PBEsol predicts that Ba₂ZrTiO₆ (P4/mmm) (+2% biaxial strain in the (110) plane, other dimensions held) (remark: doubtful) has a harmonic mean of the directional hole effective masses of 1.328 m₀.
PBE+D3(BJ) gives TaWS₂Se₂ (P3m1) a unit-cell parameter a of 3.289 Å, a cell length c of 12.34 Å, a ρ of 8.428 g/cm^3 and a mean nearest-neighbour distance of 2.480 Å.
optB88-vdW gives In₂GaAlSb₄ (Pm) a cell volume per atom of 33.5 Å³/atom.
revPBE predicts that MgNiTe₂ (P-4m2) has a density of states at the Fermi energy of 0.915 states/eV per atom and a mean Fermi velocity ⟨vF⟩ of 3.420 10⁵ m/s.
PET-OMat-S (machine-learned potential) gives LaAgLi (P-6m2) a formation energy per atom of -0.15 eV atom⁻¹.
PBE predicts that InLi₇O₄ (C2/m) has a ρ of 2.393 g/cm^3, a mean nearest-neighbour distance of 1.867 Å, a unit-cell parameter a of 7.073 Å, a b-axis lattice constant of 5.972 Å, a cell length c of 7.472 Å and a lattice parameter β (conventional cell) of 90.09 °.
LDA predicts that PtCu₃ (Pm-3m) (remark: doubtful) has a mean Fermi velocity ⟨vF⟩ of 6.331 10⁵ m/s.
GFN1-xTB (tight binding) predicts that In₅GaN₆ (P3m1) (-0.5% uniaxial strain along [0001]) has a cell volume per atom of 16.5 Å³/atom.
MEAM (force field) predicts that 3C-SiC (F-43m) has an energy per atom referenced to the R3m structure of -387.1 meV per atom.
PBEsol predicts that a sheet of SnO has a conduction band minimum below the vacuum level of 2.55 eV.
HSE06@PBE gives SiGe₂N₄ (P2₁/m) (+1.5% biaxial strain in the (001) plane) a calculated minimum direct band gap of 4.350 eV.
GW (G0W0@PBE) predicts that cubic ZrO₂ (Fm-3m) has a calculated energy gap of 4.69 eV. Measurements on it find a band gap of 5.8 eV (cubic fluorite, indirect).
PBEsol gives SnGe₂SiO₈ (P3) (at 10 GPa) a harmonic mean of the directional hole effective masses of 1.566 m₀.
PBE predicts that TiNbO₄ (P-4m2) (at 2.5 GPa) has a unit-cell parameter a of 3.470 Å, a cell length c of 5.168 Å, a ρ of 5.463 g/cm^3, a mean nearest-neighbour distance of 1.964 Å, a min. O–1NN distance of 1.961 Å and a longest center-to-vertex distance in the O coordination polyhedron of 1.967 Å.
MACE-MPA-0 (machine-learned potential) predicts that CuMnSb (I-4m2) has a cell volume per atom of 19.0 Å³/atom.
LDA gives CrMn₂AlN (P4/mmm) a formation energy per atom of -0.53 eV atom⁻¹.